We ran rev-vdW-DF2 on the surface reaction OBO_ads → BO_ads + O_ads on single-crystal Ru(0001) and found that its r(O···B) of the scissile bond in the transition structure is 1.82 Å, its imaginary frequency of the transition state (magnitude, rigid slab) is 436 cm^-1, its net Bader charge on the adsorbate in the activated complex is -0.95 e and its ZPVE correction to the forward barrier height is -0.05 eV.